Compound; System; Theory; Length of the In-C bond before it breaks [angstrom]
otherwise adsorbate-free InP(110) surface; reaction C2H5* → C2H5(g) (desorption of a radical) at a surface In atom, an adjacent P free of adsorbates, cell area 1.47 nm²; r2SCAN+rVV10; 2.18